DFT results

P on Si's site near the interface of SiO2 on Si0.75Ge0.25(001) strained to Si, 1.1 Å from interface 1 in a-SiO2, coordinated by 4 O by TASK (remark: one site in one model; shallow levels aren't counted) → energetically favoured charge state with EF at the top of the Si0.75Ge0.25 valence band 1 e, q (EF at Si0.75Ge0.25 CBM) -1 e